Within DFT (r2SCAN), the (100) surface of HfRuNiSi2 (I-4m2) (7.6 Å film) is found to have a work function of 4.60 eV.
A (100) film of RuRh3 (about 8 Å thick, with Os for the outermost Ru) was studied in DFT (r2SCAN), where its work function equals 5.24 eV.